With r²SCAN, we obtain for AlSn6O8 in F-43m (remark: the magnetic order is undecided) a largest atom-resolved magnetic moment of 0.05 Bohr magnetons, a volume magnetization μ_0M of 0.04 T, a magnitude of the spin polarisation of the Fermi-level density of states of 59 % and an energy gain of the FM state over the most stable alternative spin configuration of 1 meV per magnetic atom.

Calculations on delafossite CuAlO2 in R-3m with r²SCAN yield a proportion of the positive part of the thermal expansion coefficient α at room temperature cancelled by phonons with Grüneisen parameter γ < 0, from the r2SCAN functional of 0.00 % and an orientationally averaged coefficient of linear thermal expansion α_L at room temperature from fully quasiharmonic r²SCAN calculations of 6.6 ppm/°C. In the lab, it shows a linear thermal expansion coefficient of 11 10⁻⁶/K (delafossite, along a).

With r²SCAN, we obtain for CaGeB₂O₆ in R3̄ a ρ_calc of 3.82 g/cm^3, an energy above the lowest-energy combination of other phases of 6 meV atom⁻¹ and an atomisation energy per atom of 6.14 eV atom⁻¹.

With phonons at Γ and the response to a field (r2SCAN), we obtain for InPtTiLi in F4̄3m (temperature: 600, bands: hse06, carriers: holes, doping: 19) a static dielectric constant ε_s (AMSET input) of 29.5 and an effective PO phonon energy ħω_PO of 26 meV.